La$_{9}$Bi$_{5}$O$_{5}$ (P4/n, no. 85) by r2SCAN+rVV10 -> Fermi-level density of states 0.35 per eV per atom
SrNiPu$_{2}$N$_{4}$ (Cmcm, no. 63) by r2SCAN -> Drude plasma frequency 1.24 eV, RMS Fermi velocity 1.54 ×10⁵ m/s, electrical resistivity times electron MFP 53.1 ×10⁻¹⁶ Ω m², ħω_p,min 0.54 eV, largest intraband plasma frequency 1.74 eV, resistivity–mean free path product along the best axis 28.2 ×10⁻¹⁶ Ω m²
ScZr$_{2}$TaC$_{4}$ (P2/m, no. 10) by r2SCAN -> Fermi-level DOS projected onto Sc 3d orbitals (per eV per Sc atom) 0.070, Fermi-level DOS projected onto Zr 4d orbitals (per eV per Zr atom) 0.091, Fermi-level DOS projected onto Ta 5d orbitals (per eV per Ta atom) 0.11, Fermi-level DOS projected onto C 2p orbitals (per eV per C atom) 0.17
C$_{12}$H$_{12}$N$_{2}$OS (P2$_{1}$, no. 4) by HSE06 -> calculated min. direct gap 4.03 eV, calculated E$_{g}$ (with SOC) 4.03 eV
Ba2NiRh3Sn4 (P-4m2) by r2SCAN -> width of the energy range where the principal components of Re ε differ in sign 0.00 eV, average imaginary part of the interband relative permittivity (800–2500 nm) 34
ordered CaMg$_{0.5}$Zn$_{1.5}$Au$_{2}$ (P$\bar{4}$m2, no. 115) by r2SCAN -> mean atomic volume 20.5 Å3/atom
Cu$_{6}$VWSe$_{8}$ (F$\bar{4}$3m, no. 216) by r2SCAN -> magnitude of the V spin magnetic moment with spin-orbit coupling 0.96 μ_B, total spin moment M$_{spin}$ with spin–orbit coupling (SOC) 0.99 μB per formula unit
C$_{18}$H$_{26}$N$_{4}$O$_{10}$S$_{2}$ (P$\bar{1}$, no. 2) by r2SCAN+rVV10 -> hole effective mass along the c axis 4.2 mₑ, hole band mass in a direction inclined at 9° to [100] 24 mₑ
CaLaFeVO6 (P1) by r2SCAN+U -> mean atomic volume 11.5 Å3/atom
Sr2NiAuAs2 (P-6m2) by r2SCAN -> magnetic moment 0.00 Bohr magnetons per atom
YBO$_{3}$ (Pnma, no. 62) by r2SCAN -> electron effective mass for density of states calculations 0.70 mₑ, effective density of states for electrons at room temperature 1.5e+19 cm⁻³, energy separation to the next conduction band 0.03 eV, m$_{h}$ 1.8 mₑ, density of states effective mass of holes 2.2 mₑ, hole effective density of states (Nv) at room temperature 8.2e+19 cm⁻³
Cs$_{3}$Sc(AsO$_{4}$)$_{2}$ (P$\bar{3}$m1, no. 164) by r2SCAN with spin–orbit coupling -> hole-band spin splitting 0.00 meV, valence-band spin-splitting constant 0.00 eV Å, conduction-band spin splitting 0.00 meV, linear spin-splitting coefficient of the conduction band 0.00 eV Å
La$_{6}$Zn$_{5}$In (Cmmm, no. 65) by r2SCAN -> mean atomic volume 27.3 Å3/atom
Sr$_{2}$Ni$_{2}$Ge (C2/c, no. 15) by r2SCAN -> Ni NQCC (absolute value) 13.3 MHz, position of the highest-frequency peak in the nickel NQR spectrum 6.76 MHz, V$_{zz}$ at the Ge nucleus -5.05 ×10²¹ V/m², asymmetry parameter of the electric field gradient at Ge 0.32, Ge NQCC (absolute value) 24.0 MHz, position of the highest-frequency peak in the germanium NQR spectrum 3.96 MHz
La3Cu3Zn (Cmcm) by r2SCAN -> Drude plasma frequency 2.62 eV, RMS Fermi velocity 2.56 ×10⁵ m/s, electrical resistivity times electron MFP 19.6 ×10⁻¹⁶ Ω m², ħω_p,min 2.47 eV, largest intraband plasma frequency 2.79 eV, resistivity–mean free path product along the best axis 18.3 ×10⁻¹⁶ Ω m²
BaRu2B2 (I4/mmm) by r2SCAN -> average imaginary part of the interband relative permittivity (800–2500 nm) 11